First-principles data

Formula; Symmetry; Theory; Result
Li2BaSiS4; I-42m; r²SCAN shifted to the HSE06 gap; "RI (long-wavelength limit) 2.09; electronic dielectric constant 4.37; real part of the complex refractive index at 589 nm 2.16; long-wavelength birefringence 0.000; optical anisotropy Δn (589 nm) 0.000; Abbe number 24"
BiZrSbO6; P-31c; r²SCAN shifted to the HSE06 gap with spin–orbit coupling; "RI (long-wavelength limit) 2.17; electronic dielectric constant 4.71; real part of the complex refractive index at 589 nm 2.25; long-wavelength birefringence 0.055; optical anisotropy Δn (589 nm) 0.049; Abbe number 19"
CsPa(AsO4)2; P-3m1; r²SCAN shifted to the HSE06 gap; "RI (long-wavelength limit) 1.65; electronic dielectric constant 2.73; real part of the complex refractive index at 589 nm 1.67; long-wavelength birefringence 0.044; optical anisotropy Δn (589 nm) 0.046; Abbe number 39"
Tl2SrNb2O7; C2/m; r²SCAN+rVV10 shifted to the HSE06 gap; "RI (long-wavelength limit) 2.31; electronic dielectric constant 5.33; real part of the complex refractive index at 589 nm 2.40; long-wavelength birefringence 0.150; optical anisotropy Δn (589 nm) 0.173; threshold energy for direct absorption of 1 per micrometer 4.05 eV"